DFT results

| Crystal | Space group | Method | Result |
|---|---|---|---|
| C8H16CuF6N4O4V | P2/c | r2SCAN+rVV10 | per-atom electron population of the occupied V(3d) states 2.7; occupied V 3d band centre relative to the VBM -4.38 eV; per-atom electron population of the occupied C(2p) states 2.4; occupied C 2p band centre relative to the VBM -5.85 eV; per-atom electron population of the occupied O(2p) states 5.1; occupied O 2p band centre relative to the VBM -3.67 eV |
| Nb3Fe4B7 | Cmcm | r2SCAN | slope of ln(magnetic moment) vs. ln(volume) 1.65; hydrostatic bulk modulus 272 GPa |